Calculated properties

Hf2TiNi2 in Immm, No. 71 by r²SCAN => near-Fermi-level density of states (DOS, window half-width ≈ 0.2 eV) 0.984 states/eV per atom
V5Ru2Fe in I4/mmm, No. 139, (100) slab, 8.3 Å slab by GGA-PBEsol => near-Fermi-level density of states (DOS, window half-width ≈ 0.2 eV) 1.075 states/eV per atom
Nb2IrCo3 in P63/mmc, No. 194, (10-10) slab, 8.2 Å slab by SG4 => near-Fermi-level density of states (DOS, window half-width ≈ 0.2 eV) 1.295 states/eV per atom
MgScCu2 in P63/mmc, No. 194, (10-10) slab, 7.6 Å slab by r2SCAN+rVV10 => near-Fermi-level density of states (DOS, window half-width ≈ 0.2 eV) 0.662 states/eV per atom
Ca8PN4 in F-43m, No. 216, (001) slab, 15.7 Å slab by optPBE-vdW => near-Fermi-level density of states (DOS, window half-width ≈ 0.2 eV) 0.242 states/eV per atom
V3Mn in Fm-3m, No. 225, (110) slab, 6.1 Å slab by GGA-PBEsol => near-Fermi-level density of states (DOS, window half-width ≈ 0.2 eV) 1.328 states/eV per atom
L12 TaIr3 in Pm-3m, (311) surface, 5.9 Å film by r²SCAN => near-Fermi-level density of states (DOS, window half-width ≈ 0.2 eV) 1.041 states/eV per atom
TaVSi in P4/nmm, (100) surface, 5.3 Å film by r2SCAN+SOC => near-Fermi-level density of states (DOS, window half-width ≈ 0.2 eV) 0.716 states/eV per atom
TaRuRhGe, slab model of the (100) surface, ≈8 Å thick, Rh → Pt substitution at the outermost Rh sites by r²SCAN => near-Fermi-level density of states (DOS, window half-width ≈ 0.2 eV) 0.484 states/eV per atom
TiRh8 in I4/mmm, No. 139, (110) slab, 5.7 Å slab by r2SCAN+SOC => near-Fermi-level density of states (DOS, window half-width ≈ 0.2 eV) 1.372 states/eV per atom
WAlN2 in P3m1, (11-20) surface, 7.5 Å film by optB88-vdW => near-Fermi-level density of states (DOS, window half-width ≈ 0.2 eV) 0.199 states/eV per atom
Heusler MnRh2Al, (110) slab, 6.3 Å slab by r2SCAN+rVV10 => near-Fermi-level density of states (DOS, window half-width ≈ 0.2 eV) 0.591 states/eV per atom, largest atomic spin magnetic moment 4.190 μ_B
V8Ir in I4/mmm, No. 139 by r²SCAN => near-Fermi-level density of states (DOS, window half-width ≈ 0.2 eV) 1.093 states/eV per atom
ZrCuSiP in P4/nmm, No. 129 by DFT-LDA => near-Fermi-level density of states (DOS, window half-width ≈ 0.2 eV) 0.166 states/eV per atom
TiSbSe4 in C2/m, sheet, 2 layers by r2SCAN-L => near-Fermi-level density of states (DOS, window half-width ≈ 0.2 eV) 0.377 states/eV per atom
Rh3Zn2Al in Cmmm, (010) surface, 6.3 Å film by EV93 => near-Fermi-level density of states (DOS, window half-width ≈ 0.2 eV) 0.624 states/eV per atom
Mn2GaGe in I4mm, No. 107 by SCAN+rVV10 => near-Fermi-level density of states (DOS, window half-width ≈ 0.2 eV) 0.509 states/eV per atom, ⟨vF⟩ 5.336 10⁵ m/s, spin polarisation near the Fermi level -11.28 %, largest atomic spin magnetic moment 3.543 μ_B
CoNiTe4 in C2/m, (010) surface, 5.7 Å film by AM05 => near-Fermi-level density of states (DOS, window half-width ≈ 0.2 eV) 0.860 states/eV per atom
BaCuZn2 in R-3m, No. 166, (11-20) slab, 6.4 Å slab by HSE => near-Fermi-level density of states (DOS, window half-width ≈ 0.2 eV) 0.552 states/eV per atom
Li4IrO5 in I4/m, No. 87, (100) slab, 9.9 Å slab by HSE => near-Fermi-level density of states (DOS, window half-width ≈ 0.2 eV) 0.350 states/eV per atom
Cs3PtO4 in I4/mmm, No. 139, (100) slab, 16.8 Å slab by r²SCAN => near-Fermi-level density of states (DOS, window half-width ≈ 0.2 eV) 1.445 states/eV per atom
Hf3Ti2In, slab model of the (010) surface, approximately 13 Å in thickness, {110}-oriented with respect to the parent tetragonal axes by HSE => near-Fermi-level density of states (DOS, window half-width ≈ 0.2 eV) 1.122 states/eV per atom
Ni2Ga2Al, slab model of the (11-20) surface, ~8 Å thick, indexed on the ordered crystal's axes, outermost Al replaced by In by HSE => near-Fermi-level density of states (DOS, window half-width ≈ 0.2 eV) 0.323 states/eV per atom
Pt4Cu3Al in C2/m, No. 12, (100) slab, 7.9 Å slab by r²SCAN (remark: doubtful) => near-Fermi-level density of states (DOS, window half-width ≈ 0.2 eV) 0.546 states/eV per atom
Sc2InN, slab model of the (10-10) surface, ~14 Å thick, indexed on the ordered crystal's axes, outermost In replaced by Ga by r²SCAN => near-Fermi-level density of states (DOS, window half-width ≈ 0.2 eV) 0.629 states/eV per atom
NiAu2 in C2/m, No. 12, (001) slab, 6.7 Å slab by r²SCAN => near-Fermi-level density of states (DOS, window half-width ≈ 0.2 eV) 0.585 states/eV per atom, spin polarisation near the Fermi level -44.22 %, largest atomic spin magnetic moment 0.653 μ_B
CrP2 (chromium diphosphide) in C2/m, No. 12, (100) slab, 3.5 Å slab by r²SCAN => near-Fermi-level density of states (DOS, window half-width ≈ 0.2 eV) 0.650 states/eV per atom
HgBi2 in P-3m1, No. 164, (10-10) slab, 11.7 Å slab by GGA-PBEsol => near-Fermi-level density of states (DOS, window half-width ≈ 0.2 eV) 0.448 states/eV per atom
MgRh2Zn2, slab model of the (100) surface, ≈14-Å-thick layer, indices in the ordered crystal's lattice basis by HSE12s => near-Fermi-level density of states (DOS, window half-width ≈ 0.2 eV) 0.288 states/eV per atom
HfB12 (hafnium dodecaboride) in Fm-3m, No. 225, (001) slab, 3.7 Å slab by HSE => near-Fermi-level density of states (DOS, window half-width ≈ 0.2 eV) 0.329 states/eV per atom
Fe3Si4 in C2/m, No. 12, (010) slab, 9.0 Å slab by MS1 => near-Fermi-level density of states (DOS, window half-width ≈ 0.2 eV) 0.471 states/eV per atom, spin polarisation near the Fermi level -6.17 %, largest atomic spin magnetic moment 2.256 μ_B
ThAu2Si2 in I4/mmm, No. 139, (100) slab, 4.3 Å slab by GGA-PBEsol => near-Fermi-level density of states (DOS, window half-width ≈ 0.2 eV) 0.527 states/eV per atom